aqueous [ZrCl(OH)4(H2O)]⁻ (distorted octahedral, singlet) was studied in ωB97M-V/SMD//B3LYP-D4 with no outer waters, where its Zr–Cl Wiberg bond index equals 0.47, its lowest Zr–OH WBI equals 0.73, its largest Zr–O(hydroxo) Wiberg bond index equals 0.83 and its WBI for the Zr–O_water bond equals 0.24.